{"compound": "gas-phase dissociative electron attachment e⁻ + AlH2Ph → AlH2 + Ph⁻", "method": "ωB97M-V//ωB97X-D3(BJ)", "remark": "not checked against measurements", "thermodynamic energy threshold E_thr at 0 K [eV]": 2.93}
{"compound": "diamond cubic Si", "space_group": "Fd-3m", "system": "Ge on Si's site next to Sn on Si's site, charge 0, atom: Si with 3 Si at 2.34 Å and 1 Sn at 2.53 Å, 2.5 Å from the defect", "method": "PBEsol ΔSCF on r2SCAN geometries", "remark": "such values missed their lab check; one k-point can split like atoms by about 0.3 eV; the frozen core may make Si's shifts 10 to 20% too large", "Si 2p BE shift vs. pristine crystal [eV]": -0.14}
{"compound": "4H-SiC(11-20) surface covered with nitrided SiO2", "system": "mean line of the regular Si atoms inside the 4H-SiC in a stack", "method": "PBEsol ΔSCF on HSE06 geometries", "remark": "one small model of the interface", "EB(Si 2p) relative to E_VBM(4H-SiC), calibrated to one measured peak [eV]": 99.83}
{"compound": "wet-etch step in which aqueous NH2O⁻ cleaves the Ge-H bond of the Ge cluster model GeH(GeH3)2-H", "system": "microsolvated by 3 additional H2O, c(etchant) = 1 mol/L, direct path without an adduct", "method": "r2SCAN-D4/SMD//B3LYP-D4", "remark": "this method missed its lab check", "ΔG(separated reactants → reactant complex) at 25 °C [kJ mol⁻¹]": 22.3, "activation free energy ΔG‡ for Ge–H scission with Ge–O bond formation and 2 H transfers at 25 °C (referenced to infinitely separated reactants) [kJ mol⁻¹]": 115.1, "relative Gibbs energy of the post-reaction complex (25 °C, separated reactants as zero) [kJ mol⁻¹]": 25.1}
{"compound": "α-cristobalite SiO2(101) with 4.9 single silanols per nm²", "system": "band of the rock of SiH2 bonded to I and O (mixed with the twist of SiH2 bonded to I and O; skeletal bend at SiH2 bonded to I and O; one mode per cell) at the reacting site after the step O-H* + SiH2I2 → O-SiH2I* + HI, 1.6 nm² cell", "method": "PBEsol", "remark": "not checked against measurements; the product may have lower forms", "integrated IR absorption intensity per cell, polarised along the surface normal [km/mol]": 2.5}
{"compound": "electron-induced dipolar dissociation of gaseous AlHCl into H⁻ and AlCl⁺", "method": "B2GP-PLYP-D3(BJ)//ωB97X-D3(BJ)", "remark": "not checked against measurements", "thermodynamic energy threshold E_thr at 0 K [eV]": 10.09}
{"compound": "SiO2/strained-Si0.75Ge0.25(110) (in-plane lattice constant of Si)", "system": "O atom (bonded to 2 Si at 1.58 to 1.66 Å with an angle of 136°; 1.6 Å from the defect's centre; 1.8 Å into the amorphous SiO2 from the interface) at a Si dangling bond (backed by two O and one Si) (charge +1; 1.0 Å into the amorphous SiO2 from the interface) in a stack", "method": "HSE06", "remark": "one small model of the interface", "net charge on O from ground-state IAO population analysis [e]": -0.87}
{"compound": "clean TiN (100) facet", "system": "reaction Mo(cht)(CO)3 → Mo(cht)(CO)2* + CO* (Mo(cht)(CO)3 = tricarbonyl(cycloheptatriene)molybdenum) at a full inhibitor layer of butanethiol (bound by BuSH → C4H9S* + ½ H2; 5.6 per nm²), 1.78 nm² slab cell, gas phase at 10 Pa", "method": "transition-state theory on r2SCAN+rVV10", "remark": "not checked against measurements; from a constrained structure, not a true saddle; its electronic state is in doubt; the reference layer relaxed to a lower form; with estimated vibrations", "log10 A (s⁻¹), reaction from the adsorbed state, 250 °C": 10.8, "common logarithm of the forward reaction rate coefficient (per second, from the adsorbed state) at 250 °C": -55.6}
{"compound": "a-InGaZnO4 (low density, 5.53 g/cc)", "system": "O atom (bonded to 2 Ga and 1 Zn; 2.95 Å from the defect) at an O vacancy (charge +2; the missing O was bonded to 1 In, 2 Ga and 1 Zn; nearest metals Ga at 2.1 Å, Ga at 2.2 Å, In at 2.5 Å, Zn at 2.8 Å and Ga at 3.7 Å)", "method": "LAK on r2SCAN geometries", "remark": "such values missed their lab check; a learned potential made the glass", "¹⁷O NMR quadrupolar coupling parameter C_Q [MHz]": -5.93}
{"compound": "isolated system of one neutral fluorine atom and one neutral tantalum atom", "system": "lowest electronic state found, head-on collision, vs. center-of-mass energy", "method": "scalar-relativistic MP2", "remark": "not checked against measurements; lacks spin-orbit coupling, which matters here", "minimum interatomic separation R_min in a collision at 1 eV [Å]": 1.371, "minimum interatomic separation R_min in a collision at 3 eV [Å]": 1.334, "minimum interatomic separation R_min in a collision at 10 eV [Å]": 1.242, "minimum interatomic separation R_min in a collision at 30 eV [Å]": 1.096, "minimum interatomic separation R_min in a collision at 100 eV [Å]": 0.885}
{"compound": "Y on W's site beside a vacancy of S in free-standing monolayer 2H-WS2", "method": "HSE06", "remark": "such sites, shapes and spins missed their lab check", "nearest-neighbor Y–S distance in charge state +1 [Å]": 2.56, "net atomic charge of Y from Bader analysis, charge state +1 [e]": 1.79, "nearest-neighbor Y–S distance in charge state 0 [Å]": 2.59, "net atomic charge of Y from Bader analysis, charge state 0 [e]": 1.76, "nearest-neighbor Y–S distance in charge state -1 [Å]": 2.59, "net atomic charge of Y from Bader analysis, charge state -1 [e]": 1.75}
{"compound": "acetic acid adsorbed on bare monoclinic HfO2(-111)", "system": "coverage 0.76 per nm², intact", "method": "r2SCAN+rVV10", "remark": "at best metastable, as a reacted form is lower in r2SCAN+rVV10", "energy cost of deforming the surface to its adsorbed geometry [eV]": 1.62, "E_def(adsorbate) [eV]": 2.70, "interaction energy of the deformed adsorbate and surface [eV]": -6.05, "adsorption energy contribution from nonlocal vdW correlation [eV]": -0.38}
{"compound": "beta-gallium(III) oxide", "space_group": "No. 12", "system": "carbon-on-oxygen substitution (CO), on O bonded to 3 Ga at 1.91 Å on average, magnetization 1 μB per cell at charge +3 and 0 μB per cell at charge +2, not the lowest-energy form at charge +2", "method": "DD-r2SCAN", "remark": "it has rearranged away from the named sites; one charge is never the lowest (negative U)", "offset ΔQ of the potential energy curve minima for charge states +3 and +2 [amu^½ Å]": 4.31, "peak atomic displacement for the +3/+2 charge-state pair [Å]": 0.34}
{"compound": "bare W(110) slab", "system": "reaction [C2H3O2]* + HfCp2Cl2 → Cl* + [C2H3O2]Hf(C5H5)2Cl* (HfCp2Cl2 = dichlorobis(cyclopentadienyl)hafnium) at a full inhibitor layer of acetic acid (bound by AcOH → C2H3O2* + ½ H2; 7.4 per nm²), less one molecule per cell,, 1.48 nm² supercell", "method": "optB88-vdW//r2SCAN+rVV10", "remark": "not checked against measurements; a structure isn't fully relaxed; from a constrained structure, not a true saddle; the true top may be higher", "transition-state energy referenced to the reactants at infinite separation [eV]": 1.51, "activation barrier from the adsorbed state [eV]": 2.07}
{"compound": "hydroxylated monoclinic ZrO2(001), with 7.5 bridging OH per nm²", "system": "reaction O-H* + HfCp(NMe2)3 → O-Hf(C5H5)(NMe2)2* + HNMe2 (first ligand exchange), 1.07 nm² supercell", "method": "r2SCAN+rVV10", "highest occupied level of the slab relative to the vacuum level before the reaction [eV]": -7.09, "slab LUMO energy relative to vacuum before the reaction step [eV]": -2.70, "energy of the slab's highest occupied state with respect to vacuum after reaction and desorption of any gaseous byproduct [eV]": -4.73, "position of the reacted slab's lowest empty electronic state relative to E_vac after release of any product gas [eV]": -2.49}
{"compound": "zinc-blende GeSi", "space_group": "F-43m", "system": "interstitial B, ordered model, charge +1", "method": "r2SCAN", "nearest-neighbor B–Si distance [Å]": 2.02, "bond-stretching force constant k between B and its nearest Si neighbor [eV/Å²]": 8.8, "nearest-neighbor B–Ge distance [Å]": 2.15, "bond-stretching force constant k between B and its nearest Ge neighbor [eV/Å²]": 5.9, "B–Ge distance (2nd to 4th nearest Ge atoms) [Å]": 2.34, "k_stretch(B–Ge) for the 2nd–4th closest Ge atoms to B [eV/Å²]": 1.8}